Calculated properties

## scandium thallium indium selenide Sc4Tl3InSe8 [R-3m]
LDA results
remark: doubtful: it includes the strain energy of another functional's geometry
ΔE_mix vs. R-3m ScInSe2 and R-3m ScTlSe2: 0.425 meV atom⁻¹